First-principles data

formula, space group, system, method, remark, equilibrium-vacancy diffusion activation energy with μ_Al set to bulk Al [eV]
hexagonal V2AlC (vanadium aluminum carbide), No. 194, "vacancy-assisted Au migration, substituting for Al, as a complex with a vacant Al site", RPBE on r²SCAN geometries, the same calculation in r2SCAN missed its lab check; diffusion in real samples may be far faster, 3.36